DFT results

- a-HfO2 (6.7 OH/nm²), H2O adsorbed on a full inhibitor layer of iodoethane (bound by EtI → C2H5* + I*; 1.7 per nm²), in-plane cell area 1.19 nm²: transition-state theory on HSE06-D3(BJ)//r²SCAN+rVV10 (remark: r2SCAN+rVV10 missed its lab check on layers' densities and losses; one patch of a glass that a learned potential made) Arrhenius activation energy of molecular desorption (250 °C) 0.61 eV, log10 of the rate constant of molecular desorption in s⁻¹ (150 °C) 8.9, log10 of the rate constant of molecular desorption in s⁻¹ (250 °C) 10.3, log10 of the rate constant of molecular desorption in s⁻¹ (350 °C) 11.2, log10 of the rate constant of molecular desorption in s⁻¹ (450 °C) 11.9
- β-Si3N4(0001) with 6.0 OH and 6.0 NH per nm², carrying the product of O-H* + Ru(cymene)(chd) → O-Ru(cymene)(chd·H)*, reaction Ru(cymene)(chd·H)* + H2 → Ru(chd·H)(H2)* + cymene, in-plane cell area 1.50 nm²: optB88-vdW//r²SCAN+rVV10 (remark: not checked against measurements; a lower path may exist; from a constrained structure, not a true saddle; the slab has a lower form) activation barrier (from the adsorbed state) 1.50 eV, transition-state energy (relative to the separated reactants) 1.37 eV